Computed values

formula	system	theory	remark	adsorption energy before reaction (negative if bound) [eV]	reaction energy from the separated reactants to the separated products [eV]	reaction energy ΔE = E(separated products) − E(separated reactants), best site found [eV]
α-cristobalite SiO2(101) with 2.4 OSiMe3 and 2.4 OH per nm²	etch step (*O)Si(CH3)3 + FNO(g) → (*O)SiF(CH3)2 + CH3(NO)(g) (FNO replacing CH3), 1.63 nm² cell	r2SCAN+rVV10	not checked against measurements	-0.13	-1.88	-2.11